First-principles data

Compound  Symmetry  Theory  Remark  Mixing energy relative to CaLaZn and CaYZn in the I4mm structure [meV per atom]
Ca4LaY3Zn4  Cm  DFT (LDA)  doubtful: it includes the strain energy of another functional's geometry  6.385